Calculated properties

We ran rev-vdW-DF2 on Ru2SiGe (space group Fm-3m) and found that its DOS within ~0.4 eV of EF is 0.214 states/eV per atom. When Hf2Ni2Au (space group P4/mbm) (-3% biaxial strain in the (100) plane) is calculated with SG4, the DOS within ~0.2 eV of EF is 0.495 states/eV per atom, the ΔE vs. the undeformed cell is 27.46 meV atom⁻¹ and the avg. in-plane stress (+ = tension) is -9.731 GPa. We ran MACE-MPA-0 (machine-learned potential) on CrMnSe4 (space group C2/m) (remark: doubtful: it includes the strain energy of another functional's geometry) and found that its formation enthalpy is -0.46 eV atom⁻¹. We ran MACE-MPA-0 (machine-learned potential) on W5Te8 (space group C2/m) and found that its formation enthalpy is 0.11 eV atom⁻¹. When Cu2ZnPbS4 (space group Ama2) is calculated with DFT-LDA (remark: doubtful: it includes the strain energy of another functional's geometry), the formation enthalpy is -0.40 eV atom⁻¹. We ran HSE on HfMo5 (space group Cmmm) and found that its DOS within ~0.2 eV of EF is 0.380 states/eV per atom, its shear modulus (VRH average) is 114.9 GPa, its VRH Young's modulus is 298.2 GPa, its Poisson's ratio from the Hill-averaged bulk and shear moduli is 0.297, its longitudinal acoustic velocity (polycrystalline average) is 5.943 km/s and its transverse acoustic velocity vT in polycrystalline form is 3.193 km/s. When TiZr2S5Se (space group Cm) is calculated with rev-vdW-DF2 (remark: doubtful), the electron effective mass m* is 0.59 m_0. We ran HSE06+BSE on GeHfO3 (space group Pm-3m) and found that its refractive index at λ = 589 nm from the Bethe–Salpeter equation is 3.012. When praseodymium oxytelluride (space group P-3m1) is calculated with r2SCAN+SOC, the net magnetization is 0.80 Bohr magnetons per atom. We ran DFT-LDA on CsNaO8BrCl (space group R3m) and found that its formation enthalpy is -0.76 eV atom⁻¹. When FeHf2Si2 (space group Immm) is calculated with DFT-LDA (remark: doubtful: it includes the strain energy of another functional's geometry), the formation enthalpy is -0.87 eV atom⁻¹. When V2CoNiSi2 (space group P-4m2) is calculated with optB88-vdW (remark: doubtful), the net magnetization is 0.10 Bohr magnetons per atom. We ran GGA-PBEsol on CaCo2Ge2 (space group I4/mmm) (on the lattice of GdCo2Ge2) and found that its ⟨dNN⟩ is 2.450 angstrom and its mean distance between the calcium site and the 16 closest atoms is 3.125 angstrom. When YTiF6 (space group Fm-3m) (+1% biaxial strain in the (110) plane) is calculated with r²SCAN (remark: doubtful: the cells may be in different spin or electronic states, so their differences needn't come from the stated change), the average volume per atom is 17.9 Å³/atom. We ran MACE-MPA-0 (machine-learned potential) on Ba2ZnBi2 (space group Ibam) (+2.4% uniaxial strain along [010], other dimensions held) and found that its ΔE vs. the undeformed cell is 3.689 meV atom⁻¹ and its uniaxial stress (tension positive) is 1.220 GPa. We ran HSE on V6MnCo (space group Cmmm) (P4/mmm order) and found that its theoretical bandgap is 0.00 eV. When spinel trinickel tetrasulfide (at 4 GPa) is calculated with GGA-PBEsol, the DOS within ~0.4 eV of EF is 0.598 states/eV per atom. When Ta4NbSe10 (space group Cm) is calculated with BEEF-vdW, the average volume per atom is 24.0 Å³/atom. When KLaO2 (space group P6_3/mmc) (at 10 GPa) is calculated with r²SCAN, the single-crystal elastic constant C33 is 142.0 GPa, the single-crystal elastic constant C44 is 37.56 GPa, the Poisson's ratio from the Hill-averaged bulk and shear moduli is 0.320, the longitudinal acoustic velocity (polycrystalline average) is 5.781 km/s, the transverse acoustic velocity vT in polycrystalline form is 2.972 km/s and the Debye temperature derived from elastic moduli is 388.3 K. We ran r²SCAN on CaBi2O6 (space group P-31m) (-1% biaxial strain in the (10-10) plane) and found that its ΔE vs. the undeformed cell is 1.534 meV atom⁻¹ and its avg. in-plane stress (+ = tension) is -1.406 GPa. We ran PBEsol+SOC on MnFePtCo (space group Imm2) and found that its net magnetization is 0.00 Bohr magnetons per atom. We ran DFT-LDA on ScCd2Zn (space group Fm-3m) and found that its DOS within ~0.2 eV of EF is 0.338 states/eV per atom and its average Fermi velocity is 7.301 10⁵ m/s. When C6H14O5 (space group C2) (at 1.5 GPa) is calculated with r2SCAN+D3(BJ), the theoretical bandgap is 6.42 eV. When CsCrSO6 (space group P312) (spins 120° spiral) is calculated with DFT-LDA, the net magnetization is 0.00 Bohr magnetons per atom.